Simulation summary

| Formula | Space group | System | Functional | Result |
|---|---|---|---|---|
| NbSnS4 | P3m1 | - | PBE+D3(BJ) | DOS within ~0.2 eV of EF 0.376 states/eV per atom |
| VSn2S3Se3 | P3m1 | -2% biaxial strain in the (0001) plane | PBE+D3(BJ) | DOS within ~0.2 eV of EF 0.196 states/eV per atom; spin polarization near the Fermi level 65.66 %; maximum local spin moment 1.178 μB; strain energy per atom 7.877 meV per atom; average in-plane stress (σxx + σyy)/2 (tensile > 0) -2.994 GPa |